Simulation summary

formula; symmetry; system; functional; remark; isotropic ¹⁷O hyperfine coupling a [MHz]; axial ¹⁷O hyperfine coupling b (A∥ = a + 2b) [MHz]; quadrupole coupling eQVzz/h of ¹⁷O [MHz]; net spin on the atom (in its Voronoi cell) [electrons]
monoclinic HfO2; P21/c; Nb on Hf's site next to Si on Hf's site, charge -2, spin 1/2, about C1 symmetry, nucleus: O with 3 Hf at 2.07 to 2.13 Å, 3.94 Å from the atom with the most spin; PBEsol on HSE06 geometries; may be spin-contaminated; 36.6; 4.00; 0.77; -0.045